barium strontium indium phosphide Ba2SrIn2P4 (space group C2/m) by rev-vdW-DF2 → calculated band gap 0.47 eV
AlInSbBi (space group Pmm2) by SCAN0 (remark: doubtful: it includes the strain energy of another functional's geometry) → energy of mixing from In2SbBi and Al2SbBi in the P-4m2 structure 20.31 meV/atom
zirconium nitride Zr4N (space group Cmmm) by PBEsol → density of states within about 0.2 eV of the Fermi level 0.732 states/eV per atom, Drude plasma energy (mean over directions) 2.860 eV, resistivity times mean free path, ρλ (mean over directions) 19.94 10⁻¹⁶ Ω m²
TaMoW2 intermetallic (space group Fm-3m) by LAK → density of states within about 0.2 eV of the Fermi level 0.378 states/eV per atom
MgZr3N (space group Pmmm), -3.6% biaxial strain in the (100) plane, other dimensions held by r2SCAN+SOC → calculated band gap 0.00 eV
Cu2MnZrS4 (space group Fmm2) by HSE06 → net magnetic moment 0.00 μB/atom
InGeSb2 (space group R-3m) by PBEsol → density of states within about 0.2 eV of the Fermi level 0.508 states/eV per atom, mean Fermi velocity 9.952 10⁵ m/s, shear modulus (Hill average) 22.36 GPa, Young's modulus (Hill average) 59.87 GPa, elastic constant C11 94.52 GPa, elastic constant C12 37.52 GPa
Hf2N2S (space group P6_3/mmc) by mTASK → mean electron effective mass 0.42 m_e
GaCl2I (space group P-1), 1 GPa by rVV10 → calculated smallest direct gap 2.684 eV
MgTiPt6 intermetallic (space group P4/mmm) by PBEsol → bulk modulus 238 GPa
Nb3Co intermetallic (space group Fm-3m) by r²SCAN → density 8.835 g/cm³, mean distance to the nearest neighbour 2.742 Å, lattice constant a 6.332 Å, mean distance from the Co site to its 8 nearest neighbours 2.742 Å
Sn2GeSi2 (space group R-3m), -0.8% biaxial strain in the (0001) plane by PET-MAD-S 1.6 (machine-learned potential) → volume 25.9 Å³/atom
cesium potassium sulfide CsKS (space group P4_2/mmc) by SG4 → mean electron effective mass 0.37 m_e
Co2Zn2Ge (space group P-3m1) by HSE12 → volume 13.2 Å³/atom
Ge3Sn4 (space group R3m) by PET-OMat-S (machine-learned potential) → volume 31.1 Å³/atom
LaPbSbO6 (space group P312) by BLYP (remark: doubtful) → hole mass (harmonic mean over directions) 3.411 m_e